DFT results

PET-MAD-S 1.6 (machine-learned potential) run on wolframite-type magnesium molybdate finished: lowest optical phonon at the zone centre (negative if imaginary) = 100.8 cm⁻¹
PBEsol run on CoCu6 [R-3, rhombohedral] finished: lowest optical phonon at the zone centre (negative if imaginary) = 151.6 cm⁻¹